First-principles data

Compound  Symmetry  Case  Theory  Remark  Result  measured
ordered In0.25Ga0.75Sb  Pmm2  -  DFT (PBE)  -  volume 32 Å³/atom  -
hcp nickel  -  -  r2SCAN meta-GGA  doubtful  Fermi velocity averaged over the Fermi surface 2.424 10⁵ m/s  -
Ge2Al2S5  P-3m1  -  MS2  doubtful  average DOS within approximately ±0.2 eV of the Fermi level 0.024 states/eV per atom  -
SnGeSi2O8  Cmmm  neutral vacancy on the Si sublattice, supercell of 24 atoms  r2SCAN meta-GGA  -  total magnetic moment per cell 4 Bohr magnetons; largest atomic spin magnetic moment 0.573 Bohr magnetons  -
ZrTiC2  P4/mmm  (110) surface, 4.5 Å film  DFT (PBE)  -  mean nearest-neighbour distance 2.141 Å; film thickness (nucleus to nucleus) 2.293 Å; shortest interatomic distance 2.021 Å  -
TaSnSe4  P2/m  nanosheet, N = 2 layers  PBE+D3(BJ)  -  E_vac − EF 5.3 eV  -
Ge4SSe3  Pm  -  r²SCAN+rVV10  -  formation energy from the elements -0.2 eV atom⁻¹  -
PbSn2SSe2  P-3m1  -  DFT (PBEsol)  -  calculated gap between the highest occupied and lowest unoccupied levels 0.091 eV  -
Ti2N2ClBr  R3m  nanosheet, N = 3 layers  PBE+D3(BJ)  -  mean nearest-neighbour distance 2.227 Å; thickness between the outermost atoms 24.47 Å; average interlayer spacing 9.197 Å  -
Pb3SnTi2O9  P1  -  r2SCAN meta-GGA  -  a 5.613 Å; cell parameter along the b axis 5.748 Å; unit-cell parameter c 6.943 Å  -
alpha-zirconium nitride iodide  Pmmn  -  r²SCAN+D3(BJ)  -  directionally averaged hole effective mass (harmonic mean) 0.406 m0  -
HfZr2SnO8  P-42m  -  vdW-DF  doubtful: the cell and its end members may not have kept one structure  ΔH_mix relative to HfZr3O8 (P-42m) and HfSn3O8 (P-42m) -3.087 meV atom⁻¹  -
SnGeSSe3  -  substitutional Al impurity at the Ge site in a sheet, 25% Al-doped  HSE06 hybrid DFT  doubtful  EA 6.1 eV  -
WMo2  Fmmm  -  LDA (VWN)  -  average DOS within approximately ±0.2 eV of the Fermi level 0.584 states/eV per atom  -
Mg6S2Se3Te  P3m1  neutral vacancy on the Mg sublattice (next to 3 Se and 1 Te), supercell of 48 atoms  DFT (PBEsol)  doubtful  total magnetic moment per cell 0.222 Bohr magnetons; largest atomic spin magnetic moment 0.074 Bohr magnetons  -
zinc blende indium arsenide  -  -  DFT (PBE)  -  incompressibility 48 GPa  bulk modulus = 57.9 GPa (zincblende)
CdHgZn2S4  P3m1  Al substituting for Zn (site 2 of 2), 1 in 8  r2SCAN meta-GGA  -  a 3.975 Å; unit-cell parameter c 13.33 Å; doped-site bond distance d_avg, averaged over the 4 nearest neighbours 2.320 Å; atomic volume change ΔΩ/Ω0 1.401 %  -
Ga3Ge2  R-3m  (10-11) surface, 7.9 Å film  DFT (PBE)  -  average DOS within approximately ±0.2 eV of the Fermi level 0.413 states/eV per atom  -
Na2Mn2AsSb  P4mm  substitutional Pb impurity at the Na site (9-fold site), 1/8 substitution  DFT (PBEsol)  doubtful  total magnetic moment per cell 0.002 Bohr magnetons; largest atomic spin magnetic moment 3.426 Bohr magnetons  -
SiGe2P4  P2_1/m  -  r2SCAN meta-GGA  -  calculated band-gap energy 0.0 eV  -
aluminum antimonide (110) surface  F-43m  film thickness 17.4 Å  RPBE+D3  -  EA 4.1 eV  electron affinity = 3.6 eV (single crystal, (110) face, 300 K)
WAs2  C2/m  (100) surface, 15.8 Å film  DFT (PBE)  -  average DOS within approximately ±0.2 eV of the Fermi level 0.553 states/eV per atom  -
TiWGe2Si2  C2  -  PET-MAD-S 1.6 (machine-learned potential)  -  volume 14 Å³/atom  -
zirconium germanate (100) surface  Cmmm  film thickness 9.8 Å  DFT (PBE)  -  EA 6.9 eV  -
MgCr2O4  Fd-3m  -  r2SCAN meta-GGA  not the ground state; doubtful: it includes the strain energy of another functional's geometry  formation energy from the elements -2.6 eV atom⁻¹  formation enthalpy = -1777.8 kJ/mol (spinel, 298 K)
Cd5ZnSe3Te3  Cm  -  r2SCAN meta-GGA  -  a 16.50 Å; cell parameter along the b axis 4.432 Å; unit-cell parameter c 10.53 Å; ρ_calc 5.589 g/cc; mean nearest-neighbour distance 2.663 Å; ∠(a, c) of the conventional cell 105.6 °  -
MoSSe  P-6m2  substitutional As impurity at the Se site (site 2 of 2), 1/12 substitution  r²SCAN+D3(BJ)  -  substitutional energy 1.6 eV  -
ordered InP0.5As0.5  R-3m  -  DFT (PBE)  -  average DOS within approximately ±0.2 eV of the Fermi level 0.529 states/eV per atom; Fermi velocity averaged over the Fermi surface 6.873 10⁵ m/s  -
C54 TiSi2  Fddd  (010) surface, 10.2 Å film  DFT (PBEsol)  -  mean nearest-neighbour distance 2.508 Å; film thickness (nucleus to nucleus) 9.256 Å; shortest interatomic distance 2.484 Å  -
anatase titanium dioxide  -  -  DFT (PBE)  -  Hill shear modulus 55.78 GPa; VRH-averaged elastic modulus E 151.7 GPa; C11 320.4 GPa; C12 149.6 GPa; C13 141.3 GPa; C33 189.9 GPa  TiO2 (phase not stated): Young's modulus = 290 GPa (ceramic); TiO2 (rutile, P42/mnm): shear modulus = 113.1 GPa
monoclinic ZrO2  P21/c  (010) surface, 5.2 Å film  DFT (PBEsol)  -  IP 3.8 eV  -
MgScInC2  P-4m2  -  DFT (PBEsol)  -  volume 16 Å³/atom  -